When K3TmP2O8 [P21/m] is calculated with r2SCAN, the E_form is -2.84 eV atom⁻¹.
When Zr6NS5O21F15 [P1] is calculated with r2SCAN, the E_form is -2.60 eV atom⁻¹.
We ran r2SCAN on the (10-17) surface of Cr6CN3 [R3] and found that its γ_surf is 1.89 J/m2.
We ran r2SCAN+rVV10 on InC [P-3m1] and found that its theoretical density is 5.81 g/cm3, its energy above the convex hull of competing phases is 30 meV per atom, its energy of cohesion is 5.15 eV atom⁻¹ and its density of states at the Fermi energy is 0.21 per eV per atom.
When Tl2Ge2S5 [C2/c] is calculated with DD-r2SCANH with spin-orbit coupling, the calculated energy gap is 3.32 eV. Experimentally, Tl2Ge2S5 (phase not stated) has a band gap of 2.6 eV.
We ran r2SCAN on an AgCsI2(211) slab [I4/mcm] and found that its γ_surf is 0.11 J/m2.
We ran r2SCAN on YCo3Si [I4mm] and found that its theoretical density is 6.63 g/cm3, its energy above the convex hull of competing phases is 85 meV per atom, its energy of cohesion is 4.94 eV atom⁻¹ and its density of states at the Fermi energy is 0.60 per eV per atom.
We ran r2SCAN+U on Fe12NaCs3O20 [Fm-3] and found that its site magnetic moment (max.) is 3.67 Bohr magnetons, its magnetisation μ0M is 0.00 T and its magnetic energy difference ΔE = E_other − EFM (lowest-energy other order) is -285 meV per magnetic atom.
We ran r2SCAN+U on CuMnTeO4F2 [Pna21] and found that its site magnetic moment (max.) is 4.09 Bohr magnetons, its magnetisation μ0M is 0.44 T and its magnetic energy difference ΔE = E_other − EFM (lowest-energy other order) is -33.5 meV per magnetic atom.
We ran r2SCAN on Al2Mn3MoGe2 [P-4m2] and found that its net magnetization after relaxing the spin orientations is 0.48 T and its EFM − E_min (minimum over collinear and non-collinear orders) is 64 meV per magnetic atom.
When CuBO3 [R-3c] is calculated with r2SCAN, the magnetic moment is 0.00 μB/atom.
When LiAgSn2F10·2H2O [P1] is calculated with HSE06, the calculated smallest direct gap is 4.30 eV and the calculated band gap with SOC is 4.23 eV.
When Sb2TeS2 [R3m] is calculated with HSE06, the calculated energy gap is 0.87 eV.
We ran r2SCAN on Ti3ScN5 [Cm] and found that its mean atomic volume is 10.9 Å³ per atom.
We ran r2SCAN on Mn3B [Cmcm] and found that its shear modulus μ is 117 GPa and its Young modulus is 261 GPa.
We ran r2SCAN on GaV3C2 [P63/mmc] and found that its mean atomic volume is 10.8 Å³ per atom.